BaAl4O7 (space group C2/c), (001) surface by r²SCAN => surface energy per unit area 1.34 J/m²
hexagonal Zr5Sb3N (space group P63/mcm, hexagonal) by r²SCAN => r2SCAN electron-phonon resistivity at 300 K in the lowest-resistivity direction 78.62 μΩ cm
orthorhombic Co2Y3Ge3 (space group Cmcm, orthorhombic) by r²SCAN => crystallographic density Dx 6.54 g/cm3, decomposition energy (negative if stable) 11 meV per atom, cohesive energy Ec 4.91 eV atom⁻¹, density of states at the Fermi energy 0.32 per eV per atom
CuHg2AlTe4 (space group Pmn21) by derived from AMSET without the carriers' screening of phonons (r2SCAN's bands fitted to HSE06's, with spin-orbit coupling), and from the phonons' Boltzmann equation (r2SCAN+rVV10) => figure of merit zT at 300 K and optimal hole doping, with κl from first principles 0.14
orthorhombic SnZnSrSe4(010) surface (space group Fdd2, orthorhombic) by r2SCAN+rVV10 => surface energy per unit area 0.54 J/m²
trigonal RhTlTe2 (space group P-3m1, trigonal) by r2SCAN+rVV10 => computed band gap 0.00 eV
orthorhombic VZn2O4 (space group Imma, orthorhombic) by r2SCAN+rVV10 with the gap of HSE06, with independent particles => film k at 365 nm 0.12, film refractive index at 365 nm 2.35
rhombohedral ScBi3O6 (space group R-3, rhombohedral) by r2SCAN+rVV10 => volume 15.8 Å³ per atom
monoclinic trisodium hexafluoroaluminate by a fit to the RPA's screening (on r2SCAN's bands) => inverse screening radius 1.48 Å⁻¹
tetragonal CaB2C2(001) surface (space group I4/mcm, tetragonal) by r2SCAN+rVV10 => surface energy per unit area 1.57 J/m²
tetragonal Zn3CdTe4(103) surface (space group I-42m, tetragonal) by r²SCAN => surface energy per unit area 0.44 J/m²
Ca4Al2Si2O11 (space group C2) by r²SCAN => compression modulus 153 GPa